Simulation summary

formula, space group, case, method, average Te 3d5/2 binding energy in the initial-state approximation [eV], largest initial-state Te 3d5/2 core-level shift between any two sites [eV]
Ba2Sb2Te3, R-3m, element: Te, "r2SCAN, initial state alone", 571.49, 0.42